Computed values

[Boltzmann equation in the hybrid HSE06] rock-salt MnO (space group Fm-3m), temperature: 300: average phonon linewidth-to-frequency ratio at room temperature from the Boltzmann transport equation with HSE06 = 4.60 %, coherence fraction κC/κL at room temperature (HSE06, BTE) = 3.00 %
[Boltzmann equation in the hybrid HSE06] O₄PtV (space group Cmmm), temperature: 300: average phonon linewidth-to-frequency ratio at room temperature from the Boltzmann transport equation with HSE06 = 1.04 %, coherence fraction κC/κL at room temperature (HSE06, BTE) = 0.62 %